DFT results

layered hexagonal AlN co-doped with 8.33 cat% Li and 16.7 cat% Ti, held flat, no applied stress, one SQS realization with cell contents Al36Ti8Li4N48
functional: HSE06 on r2SCAN+rVV10 geometries
remark: not checked against measurements
VBM relative to wurtzite, aligned at the anions: -0.01 eV
ΔCBM vs. wurtzite, anion alignment: -0.11 eV